O-site N with added H close to the a-HfO2/a-In2O3 interface, 5.5 Å into the a-In2O3 from interface 1 by TASK (remark: one site in one model; a metastable level in HSE06; the glass itself may hold the carrier; the passivant doesn't stay bonded at the defect; includes a wider rearrangement of the stack; an unsure charge correction; the same calculation in HSE06 missed its lab check) -> transition level above valence band of amorphous In2O3 (+4/+2) 1.80 eV